## TaNSe [C2/m]
DFT-HSE06 results
E_form: -0.75 eV atom⁻¹

## stannite Cu2GeHgTe4
DFT-PBEsol results
average volume per atom: 28.0 Å^3/atom

## Ag3HfNaS4 [P-43m]
DFT-PBEsol results
electron effective mass: 0.30 m₀

## Mo2S8TaW [P3m1], biaxially strained by +1.5% in the (0001) plane, cell otherwise fixed
rVV10 results
minimum optical phonon frequency ω_min at the Γ point (imaginary modes negative): 15.50 cm^-1

## Fe2PSiSr [I4mm]
DFT-r2SCAN results
remark: without LO-TO splitting
highest phonon wavenumber at q = 0 (without LO–TO splitting): 430 cm^-1

## PdSbSr [P-6m2], ε_[1-100] = +1%, uniaxial
DFT-HSE06 results
average volume per atom: 27.6 Å^3/atom

## HfZrN2O [I4mm]
PBEsol+U results
remark: doubtful
direction-averaged hole mass mh (harmonic mean): 0.582 m₀

## zincblende beryllium telluride, -1.2% (110) biaxial strain
HSE12s results
theoretical min. direct gap: 4.342 eV
observed: unstrained BeTe (zinc blende, F-43m): smallest direct gap = 4.1 eV (300 K, optical reflection)